{"compound": "4H-SiC", "space_group": "P63mc", "system": "Br on C's site, 4H polytype, hexagonal (h) C site, charge +3, no free-carrier scattering, 1e20 defects/cm³", "method": "HSE06 (partly with r2SCAN force constants) + T-matrix and Boltzmann transport", "remark": "the same calculation in r2SCAN missed its lab check on dopants that give free carriers; from a small supercell, whose images affect the defect strongly", "mean phonon-defect scattering rate from the mass change alone (2 THz) [ns⁻¹]": 0.49, "mean phonon-defect scattering rate from the mass change alone (3 THz) [ns⁻¹]": 3.2, "mean phonon-defect scattering rate from the mass change alone (4 THz) [ns⁻¹]": 16, "mean phonon-defect scattering rate from the mass change alone (6 THz) [ns⁻¹]": 250, "mean phonon-defect scattering rate from the mass change alone (8 THz) [ns⁻¹]": 110, "mean phonon-defect scattering rate from the mass change alone (12 THz) [ns⁻¹]": 64}